Calculated properties

At the GGA-PBEsol level, In₂GaAlO₆ (P-6m2) ((0001) plane strained biaxially by +3.6%, remaining dimensions unchanged) shows a mean nearest-neighbor separation of 2.003 Å, a shortest In–neighbor distance in the first coordination shell of 2.234 Å and a distance from In to its farthest first-shell neighbor of 2.235 Å. According to PBE+D3(BJ), Mo2Re2S5Se3 (Pm) (+1.5% shear strain between [010] and [001]) (remark: doubtful: the cells may differ in a second way, such as a distortion that only some of them made, so their differences needn't come from the stated change) has a mean nearest-neighbor separation of 2.429 Å, a shortest Re–neighbor distance in the first coordination shell of 2.390 Å and a distance from Re to its farthest first-shell neighbor of 2.544 Å.